{"compound": "SnGeTi₂O₆", "space_group": "Pm, No. 6", "method": "r²SCAN+rVV10", "formation energy [eV atom⁻¹]": -2.5}
{"compound": "BaSrF4", "space_group": "P4/mmm", "method": "SevenNet-l3i5 (machine-learned potential)", "formation energy [eV atom⁻¹]": -3.9}
{"compound": "Ca₂GeSe₃", "space_group": "P-3m1, No. 164", "method": "WC", "formation energy [eV atom⁻¹]": -1.4}
{"compound": "CoRh3O8", "space_group": "R-3m", "method": "DFT (r2SCAN)", "remark": "doubtful: it includes the strain energy of another functional's geometry", "formation energy [eV atom⁻¹]": -0.8}
{"compound": "Zn₃MgCsP₃", "space_group": "Pmm2, No. 25", "method": "DFT (r2SCAN)", "formation energy [eV atom⁻¹]": -0.5}
{"compound": "Si2MoVN4", "space_group": "P3m1", "method": "DFT (r2SCAN)", "formation energy [eV atom⁻¹]": -0.6}
{"compound": "Ti₂VHfN₄", "space_group": "Cmmm, No. 65", "method": "rSCAN", "remark": "doubtful: it includes the strain energy of another functional's geometry", "formation energy [eV atom⁻¹]": -1.8}
{"compound": "HfCdN₂", "space_group": "P3m1, No. 156", "method": "r²SCAN+rVV10", "formation energy [eV atom⁻¹]": -1.0}
{"compound": "TaCu3", "space_group": "Pm-3m", "method": "LAK", "formation energy [eV atom⁻¹]": 0.4}
{"compound": "SrPdBi2O6", "space_group": "R3", "method": "BEEF-vdW", "formation energy [eV atom⁻¹]": -1.3}
{"compound": "Ga2GeSe", "space_group": "I-42d", "method": "PBEsol+D3", "formation energy [eV atom⁻¹]": -0.3}
{"compound": "ScCu2Zn", "space_group": "Fm-3m", "method": "DFT (r2SCAN)", "formation energy [eV atom⁻¹]": -0.3}
{"compound": "SnSc₂Se₅", "space_group": "P-1, No. 2", "method": "r²SCAN+D3(BJ)", "formation energy [eV atom⁻¹]": -1.2}
{"compound": "AlIn₄Sb₅", "space_group": "I-4m2, No. 119", "method": "DFT (PBEsol)", "formation energy [eV atom⁻¹]": -0.1}
{"compound": "Li2TaNb5O16", "space_group": "P1", "method": "r²SCAN+D3(BJ)", "remark": "doubtful: it includes the strain energy of another functional's geometry", "formation energy [eV atom⁻¹]": -2.9}
{"compound": "Zn₂Cd₂Mg₂Te₅Se", "space_group": "C2, No. 5", "method": "DFT (PBEsol)", "formation energy [eV atom⁻¹]": -0.6}
{"compound": "Co₃ScB", "space_group": "Pm-3m, No. 221", "method": "rSCAN", "formation energy [eV atom⁻¹]": -0.3}
{"compound": "Ag2Ga2TeS3", "space_group": "C2", "method": "DFT (PBEsol)", "formation energy [eV atom⁻¹]": -0.4}
{"compound": "bismuth telluride", "space_group": "R3m, No. 160", "method": "rVV10", "formation energy [eV atom⁻¹]": -0.2, "experiment": "Bi2Te3 (hexagonal, R-3m): formation enthalpy -78.7 kJ/mol (298 K)"}
{"compound": "Rb₂SCl₄I₂", "space_group": "I4/mmm, No. 139", "method": "DFT (r2SCAN)", "formation energy [eV atom⁻¹]": -1.1}
{"compound": "In₃AlSi₂S₂", "space_group": "C2, No. 5", "method": "DFT (PBEsol)", "formation energy [eV atom⁻¹]": -0.2}
{"compound": "ScPtIn", "space_group": "P-62m", "method": "BEEF-vdW", "formation energy [eV atom⁻¹]": -0.9}
{"compound": "Zn₃Au₂Cu", "space_group": "P4/mmm, No. 123", "method": "DFT (LDA)", "remark": "doubtful: it includes the strain energy of another functional's geometry", "formation energy [eV atom⁻¹]": -0.2}
{"compound": "GaAl2BN4", "space_group": "P3m1", "method": "TPSS", "formation energy [eV atom⁻¹]": -0.9}